1. hexagonal zinc oxide (space group P63mc, hexagonal), B4 structure, uniaxial strain εzz with z ⊥ (10-10), εxx = εyy = 0: r2SCAN volume change (at 16.5% tensile strain) 16.5 %, volume change (at 18% tensile strain) 18.0 %, volume change (at 21% tensile strain) 21.0 %
2. SiC (space group F-43m), under a constant hydrostatic tension of 2 GPa, in tension along [100], other stresses relaxed, stress and strain counted from the hydrostatic state: r2SCAN volume change (at 30% tensile strain) 26.8 %, volume change (at 32.5% tensile strain) 30.1 %, volume change (at 35% tensile strain) 32.9 %, volume change (at 37.5% tensile strain) 35.8 %, volume change (at 40% tensile strain) 38.2 %